DFT results

Na6CS [Pmmm], at 3 GPa
functional: DFT (PBEsol)
lattice parameter along the a axis: 4.644 Å
length of lattice vector b: 5.010 Å
c lattice constant: 8.040 Å
density ρ: 1.616 g cm⁻³
mean nearest-neighbour distance: 2.489 Å
shortest Na–neighbor distance in the first coordination shell: 2.433 Å

WRe$_{3}$B$_{8}$ [Imm2, No. 44], -1.2% isotropic strain within the (001) plane
functional: DFT (PBEsol)
lattice parameter along the a axis: 2.856 Å
length of lattice vector b: 14.87 Å
c lattice constant: 5.045 Å
density ρ: 12.85 g cm⁻³
mean nearest-neighbour distance: 1.932 Å
shortest Re–neighbor distance in the first coordination shell: 2.188 Å

CsCl-type ScAl
functional: DFT (PBEsol)
lattice parameter along the a axis: 3.344 Å
density ρ: 3.194 g cm⁻³
mean nearest-neighbour distance: 2.896 Å
measured: a = 3.45 Å (CsCl type, 298 K)

ScInTe$_{3}$ [P3m1, No. 156]
functional: r²SCAN+D3(BJ)
lattice parameter along the a axis: 4.334 Å
c lattice constant: 10.65 Å
density ρ: 5.199 g cm⁻³
mean nearest-neighbour distance: 2.804 Å

Ag$_{2}$MnSiO$_{4}$ [Pmn2$_{1}$, No. 31]
functional: PBE+U
lattice parameter along the a axis: 6.377 Å
length of lattice vector b: 6.368 Å
c lattice constant: 5.518 Å

TaW3Si8 [I4/mmm], +1% uniaxial strain along [001]
functional: DFT (PBE)
lattice parameter along the a axis: 4.574 Å
c lattice constant: 16.06 Å
density ρ: 9.458 g cm⁻³
mean nearest-neighbour distance: 2.648 Å
shortest Ta–neighbor distance in the first coordination shell: 2.653 Å
longest Ta–neighbour distance in the first coordination sphere: 2.689 Å

Nb2AsP [Cc], -0.8% biaxial strain in the (001) plane
functional: DFT (r2SCAN)
lattice parameter along the a axis: 9.533 Å
length of lattice vector b: 9.532 Å
c lattice constant: 6.306 Å
density ρ: 7.303 g cm⁻³
mean nearest-neighbour distance: 2.548 Å
shortest Nb–neighbor distance in the first coordination shell: 2.526 Å

Sn$_{2}$GeSeTe$_{2}$ [P$\bar{3}$m1, No. 164]
functional: DFT (PBE)
lattice parameter along the a axis: 4.353 Å
c lattice constant: 10.68 Å
density ρ: 6.102 g cm⁻³
mean nearest-neighbour distance: 3.032 Å

W$_{2}$V$_{2}$S$_{5}$Te$_{3}$ [Cm, No. 8], +1.2% isotropic strain within the (100) plane
functional: r²SCAN+D3(BJ)
lattice parameter along the a axis: 25.63 Å
length of lattice vector b: 3.355 Å
c lattice constant: 5.801 Å
density ρ: 6.806 g cm⁻³
mean nearest-neighbour distance: 2.450 Å
shortest Te–neighbor distance in the first coordination shell: 2.700 Å

In3Na5O4 [Pmm2]
functional: DFT (r2SCAN)
lattice parameter along the a axis: 3.502 Å
length of lattice vector b: 7.609 Å
c lattice constant: 8.023 Å
density ρ: 4.066 g cm⁻³
mean nearest-neighbour distance: 2.243 Å
shortest In–neighbor distance in the first coordination shell: 2.138 Å

Ti$_{2}$PtPdSi$_{4}$ [Pm, No. 6], at 7.5 gigapascals
functional: DFT (r2SCAN)
lattice parameter along the a axis: 4.682 Å
length of lattice vector b: 3.722 Å
c lattice constant: 6.461 Å
density ρ: 7.516 g cm⁻³
mean nearest-neighbour distance: 2.405 Å
shortest Pd–neighbor distance in the first coordination shell: 2.396 Å

SrMnC2O6 [R-3m]
functional: PBE+U
lattice parameter along the a axis: 5.071 Å
c lattice constant: 17.13 Å

MoMn [Cmmm]
functional: DFT (PBEsol)
lattice parameter along the a axis: 3.070 Å
length of lattice vector b: 4.232 Å
c lattice constant: 4.068 Å
density ρ: 9.481 g cm⁻³
mean nearest-neighbour distance: 2.548 Å
shortest Mn–neighbor distance in the first coordination shell: 2.548 Å

TaNbO$_{5}$ [Pm, No. 6], +2% uniaxial deformation along [001]
functional: DFT-LDA
lattice parameter along the a axis: 3.790 Å
c lattice constant: 6.851 Å
density ρ: 6.303 g cm⁻³
longest O–neighbour distance in the first coordination sphere: 2.231 Å
average transverse strain: -0.926 %

Pb3C2Ge [Cmc21], at 4 GPa
functional: DFT (PBEsol)
lattice parameter along the a axis: 3.558 Å
length of lattice vector b: 23.73 Å
c lattice constant: 5.863 Å
density ρ: 9.637 g cm⁻³
mean nearest-neighbour distance: 2.329 Å
shortest C–neighbor distance in the first coordination shell: 2.226 Å

Zr$_{10}$MnSnAs$_{4}$ [I422, No. 97]
functional: DFT (PBE)
lattice parameter along the a axis: 10.77 Å
c lattice constant: 5.494 Å

Ta2O5 [I4/mmm]
functional: DFT (PBEsol)
lattice parameter along the a axis: 5.251 Å
c lattice constant: 9.587 Å
density ρ: 5.551 g cm⁻³
mean nearest-neighbour distance: 1.909 Å
minimum pair distance r$_{min}$ around Ta sites: 1.887 Å
measured: Ta2O5 (phase not stated): density 8.2 g/cm³ (given as specific gravity)

YRe$_{2}$SiC [Cmcm, No. 63], at 8 gigapascals
functional: DFT (PBE)
lattice parameter along the a axis: 3.882 Å
length of lattice vector b: 10.80 Å
c lattice constant: 7.207 Å
density ρ: 11.02 g cm⁻³
mean nearest-neighbour distance: 2.183 Å
shortest Y–neighbor distance in the first coordination shell: 2.687 Å

Fe$_{2}$S$_{3}$O$_{12}$ [R$\bar{3}$, No. 148], -2% isotropic strain within the (0001) plane
functional: DFT (PBEsol)
lattice parameter along the a axis: 8.116 Å
c lattice constant: 22.77 Å
density ρ: 3.067 g cm⁻³
mean nearest-neighbour distance: 1.537 Å
shortest O–neighbor distance in the first coordination shell: 1.474 Å
longest O–neighbour distance in the first coordination sphere: 1.482 Å
measured: unstrained Fe2S3O12 (R-3): a = 8.236, c = 22.166 Å, density 3.097 g/cm³

La$_{8}$Te [P$\bar{6}$2m, No. 189]
functional: DFT (PBEsol)
lattice parameter along the a axis: 9.582 Å
c lattice constant: 3.828 Å
density ρ: 6.759 g cm⁻³
mean nearest-neighbour distance: 3.376 Å
shortest Te–neighbor distance in the first coordination shell: 3.225 Å
longest Te–neighbour distance in the first coordination sphere: 3.828 Å

rock-salt ScS
functional: DFT (PBEsol)
lattice parameter along the a axis: 5.146 Å
density ρ: 3.753 g cm⁻³
mean nearest-neighbour distance: 2.573 Å
measured: a = 5.165 Å (NaCl type), density 3.66 g/cm³ (NaCl type, 298 K)

InAl$_{4}$As$_{4}$Sb [Imm2, No. 44], +1.2% uniaxial deformation along [100]
functional: DFT-LDA
lattice parameter along the a axis: 4.165 Å
length of lattice vector b: 4.115 Å
c lattice constant: 28.88 Å
density ρ: 4.323 g cm⁻³
mean nearest-neighbour distance: 2.495 Å
shortest Al–neighbor distance in the first coordination shell: 2.458 Å

HfTi$_{3}$C$_{2}$N$_{2}$ [Pmm2, No. 25]
functional: DFT (PBEsol)
lattice parameter along the a axis: 3.074 Å
length of lattice vector b: 4.318 Å
c lattice constant: 6.158 Å
density ρ: 7.601 g cm⁻³
mean nearest-neighbour distance: 2.139 Å
shortest C–neighbor distance in the first coordination shell: 2.116 Å

MnCoW2O8 [P2]
functional: DFT (PBEsol)
lattice parameter along the a axis: 4.631 Å
length of lattice vector b: 5.670 Å
c lattice constant: 4.943 Å
density ρ: 7.799 g cm⁻³
mean nearest-neighbour distance: 1.894 Å
cell angle beta (conventional cell): 90.43 deg